DFT results

Re(0001) + 1.0 F nm⁻² (terrace), etch step *ReF5 + *F → ReF6(g) (the Re is an adatom, and takes F from the terrace), A = 1.05 nm² per surface cell by r²SCAN+rVV10 => zero-point correction to the activation barrier 0.01 eV
a-InGaZnO (In:Ga:Zn = 2:1:3), O atom (of a hydroxyl; neighbours Ga at 1.90 Å (which has 4 O), In at 2.61 Å (6 O); H at 0.984 Å; 0.98 Å from the defect) at interstitial H (charge +1; as a hydroxyl; nearest metals Ga at 2.4 Å, In at 2.6 Å, In at 2.7 Å, In at 2.8 Å and In at 3.1 Å) by r2SCAN meta-GGA (remark: not checked against measurements; a learned potential made the glass; without the cell's charged background, about 0.2 eV higher per unit of positive charge; with the core hole its sign may differ) => initial-state O 1s binding-energy shift (relative to its element's mean in the defect-free film) 0.75 eV, initial-state O 1s binding-energy shift (relative to the same atom without the defect) 1.12 eV
hydroxylated (-111) face of monoclinic-phase HfO2 bearing 2.3 terminal and 2.3 bridging OH groups per square nanometer, surface Hf atom (bonded to 7 O, and to F of the adsorbate; 1.9 Å below the adsorbate-free surface's top heavy atom) beside intact adsorbed MoF6, adsorbed at a surface density of 0.76 × 10¹⁴ per cm² by r²SCAN ΔSCF on r²SCAN+rVV10 geometries (remark: its lab check passed, but had no case like this; partly dissociated, with a bond stretched by over 18%; its calibration, in a metal, may not carry over; less sure for a transition metal in a compound) => core-level Hf 4f7/2 binding energy (from the vacuum level of the adsorbate-free surface, calibrated to one measured line) 21.75 eV
gas-phase dissociative electron attachment e⁻ + V(NMe2) → V⁻ + NMe2 by r²SCAN-D4//ωB97X-D3(BJ) (remark: not checked against measurements) => thermochemical threshold energy at 0 K 2.58 eV
adsorption layer of CN on the (210) facet of HfSi (silicon termination, cell edges b < c < a), lateral cell area: 1.07 nm² by RPBE//rev-vdW-DF2 (remark: not checked against measurements; the surface itself rearranges; at best metastable in rev-vdW-DF2) => mean formation energy per adsorbate (9.4 per nm², against CH4(g), NH3(g) and H2(g)) 3.19 eV
tetragonal Ta4N3 [I4/mmm, no. 139], Cu at an interstitial site, atomically ordered alloy by r2SCAN meta-GGA => Bader charge of Cu -1.25 e, magnetic moment of Cu 0.0 μB, relaxation volume 11.3 Å³, shortest Cu-Ta distance 2.30 Å
gaseous PF2Br, name: bromodifluorophosphine by ωB97X-D3(BJ) => P-F distance (center to ligand) 1.579 Å, P-Br distance 2.212 Å, Br-P-F angle 99 degrees, F-P-F angle 98 degrees
bare Cu(100) slab, reaction HfCl4 → HfCl3* + Cl* at a full inhibitor layer of (dimethylamino)trimethylsilane (bound by SiMe3(NMe2) → SiC5H14N* + ½ H2; 2.0 per nm²), less one molecule per cell,, slab cell with a surface area of 1.01 nm² by r²SCAN+rVV10 (remark: not checked against measurements) => transition-state energy (relative to the separated reactants) -1.52 eV, activation barrier (from the adsorbed state) 0.36 eV, shift of the transition-state energy by the inhibitor (inhibited less uninhibited surface, each at its best site) -0.16 eV, reaction energy (from the separated reactants to the adsorbed products) -1.56 eV
one molecule of CO on a suspended monolayer h-BN membrane lacking one nitrogen atom and the three atoms bonded to it (all 6 pore-rim atoms replaced by oxygen) by HSE06-D3(BJ) on r²SCAN+rVV10 geometries (remark: r2SCAN+rVV10 missed its lab check on the few such cases measured; partly strain, at r2SCAN+rVV10's lattice constant) => energy relative to the free gas (at the transition state for passing through) 0.70 eV, barrier to pass through the sheet from its physisorption well 0.86 eV
bare Ru(0001) slab, reaction Hf(OtBu)4 → Hf(OtBu)3* + OtBu* (Hf(OtBu)4 = tetrakis(tert-butoxo)hafnium) at a full inhibitor layer of butanal (bound by butanal → C4H7O* + ½ H2; 3.8 per nm²), slab cell with a surface area of 1.57 nm² by r²SCAN+rVV10 (remark: not checked against measurements; the inhibitors move aside, over an unknown barrier) => transition-state energy (relative to the separated reactants) 2.03 eV, activation barrier (from the adsorbed state) 3.13 eV, shift of the transition-state energy by the inhibitor (inhibited less uninhibited surface, each at its best site) 4.47 eV, reaction energy (from the separated reactants to the adsorbed products) 0.76 eV
gaseous SnMeCl, name: chloro(methyl)tin by binary-encounter-Bethe (BEB) theory on Hartree-Fock orbitals with an ωB97M-V threshold (remark: not checked against measurements) => electron-impact ionization rate coefficient (Maxwellian electrons, kT = 2 eV) 4.7e-16 m³/s, electron-impact ionization rate coefficient (Maxwellian electrons, kT = 3 eV) 3.3e-15 m³/s, electron-impact ionization rate coefficient (Maxwellian electrons, kT = 5 eV) 1.9e-14 m³/s, electron-impact ionization rate coefficient (Maxwellian electrons, kT = 10 eV) 8.6e-14 m³/s
rutile phase of TiO2, P1 phase, (101) film, 50% of the mismatch to SnO2 accommodated by strain by DFT-LDA (remark: not checked against measurements; its symmetry isn't settled) => strain energy relative to the stress-free cell 39.4 meV per formula unit, mean in-plane stress (positive if tensile) 8.0 GPa, strain imposed on the film's plane through the basal lattice constant (positive if tensile) 1.90 %, strain imposed on the film's plane through lattice constant c (positive if tensile) 4.67 %